Calculated properties

formula	theory	nearest-neighbour distance to Hf at the preferred adsorption site [Å]	adsorption height at the most stable site, measured from the clean surface's topmost atom [Å]	magnitude of the adatom's Hirshfeld magnetic moment (spin only) at the lowest-energy site [μ_B]	hcp versus fcc hollow energy difference, hcp minus fcc [eV]
a single Si adatom on Hf(0001)	PBEsol	2.62	1.85	0.00	-0.162